* SrNi3Pd4O12 (Im-3): r2SCAN+U volume dependence of the magnetic moment, ∂ln m/∂ln V 0.07, bulk modulus B 204 GPa